amorphous SiO2 with 4.1 OH per nm², reaction [C5H9O2]* + Hf(NMe2)4 → NMe2* + [C5H9O2]Hf(NMe2)3 (Hf(NMe2)4 = tetrakis(dimethylamido)hafnium) at a full inhibitor layer of pivalic acid (bound by tBuCOOH + OH* → C5H9O2* + H2O; 2.8 per nm²), less one molecule per cell,, 1.45 nm² cell; r2SCAN+rVV10 (remark: an unconfirmed saddle; one patch of a glass that a learned potential made; the slab has a lower form); QTAIM charge of the reacting Si atom at the transition state 3.30 e; QTAIM charge of the reacting O atom at the transition state -1.43 e; QTAIM charge of the reacting Hf atom at the transition state 2.52 e; QTAIM charge of the reacting N atom at the transition state -1.21 e
the reaction C2H4* → CH2CH* + H* on Ni-terminated δ-Ni2Si(100) (axes b < a < c); harmonic transition-state theory on RPBE//rev-vdW-DF2; log10(kf/s⁻¹) at 200 °C 1.6; log10(kf/s⁻¹) at 300 °C 3.5; log10(kf/s⁻¹) at 400 °C 4.8; log10 of the reverse reaction rate per site in s⁻¹ at unit coverages and 300 °C 8.8; log10 of the reactive sticking coefficient at 300 °C -6.1
reaction NH3* + O* → NH2* + OH* on the Co/Si-terminated CoSi(100) surface; harmonic transition-state theory on optB88-vdW//rev-vdW-DF2 (remark: the same calculation in rev-vdW-DF2 missed its lab check on barriers; a lower minimum lies just before the saddle); log10(kf/s⁻¹) at 200 °C, per site at unit coverages 4.6; log10(kf/s⁻¹) at 300 °C, per site at unit coverages 6.0; log10(kf/s⁻¹) at 400 °C, per site at unit coverages 7.1
an O vacancy near the interface of amorphous HfO2 on amorphous InGa3Zn2O8, 0.1 Å into the amorphous HfO2 from interface 2, total charge +2, reaction: H in the O vacancy + H on a nearby anion → the vacancy + H2; HISS (remark: one path at one site in one model; an end point may not be fully relaxed; the end is hardly a minimum; not checked against measurements); reverse barrier 0.01 eV
the reaction CHCHCCO* → CHCHC* + CO* on Ir(111); harmonic transition-state theory on rev-vdW-DF2 (remark: this method missed its lab check on barriers); log10(kf/s⁻¹) at 200 °C 9.9; log10(kf/s⁻¹) at 300 °C 10.5; log10(kf/s⁻¹) at 400 °C 11.0; log10 of the reverse reaction rate per site in s⁻¹ at unit coverages and 300 °C 2.0
HfSiO4 in the amorphous state, one H2O molecule, lowest-energy site in one cell, centered 2.01 Å from the nearest atom of the pristine glass, shortest contact H–O 1.41 Å; rev-vdW-DF2 on r2SCAN+rVV10 geometries (remark: not checked against measurements; a learned potential made the glass; bonds of the glass change; for the intact gas, which may also react with the glass); incorporation energy relative to the isolated gas species (negative if bound) -1.13 eV
WC in P-6m2, silver replacing carbon, element-rich limits at μi = μi(pure element) or where a vacancy formation energy reaches zero, other compounds neglected; PBEsol on r2SCAN geometries (remark: not checked against measurements); E_sol(Ag), W-rich, μ_Ag = E_bulk(Ag) 9.53 eV; E_sol(Ag), C-rich, μ_Ag = E_bulk(Ag) 10.02 eV
gas-phase dissociative ionization e⁻ + Ru(Me-amd) → Ru + Me-amd⁺ (rearranged) + 2 e⁻, Me-amd: N,N'-dimethylacetamidinato; r2SCAN-D4//ωB97X-D3(BJ) (remark: not checked against measurements; a ground state's spin is unsure; an atom's spin-orbit lowering may be too small); 0 K thermochemical threshold energy 10.96 eV